When Rh at the Σ7 (321)[-111] symmetric tilt grain boundary in bcc Mo (substituting for Mo 0.8 Å from the boundary plane, one solute atom per 0.93 nm²) is calculated with r²SCAN (remark: this method missed its lab check), the E$_{seg}$ relative to a substitutional site in bulk Mo (negative if bound) is -0.76 eV.